Simulation summary

Q: What does DFT (r2SCAN) give for In2BiSrO6 (R3)?
A: The separation of the two highest valence bands in the VBM spin channel is 0.95 eV.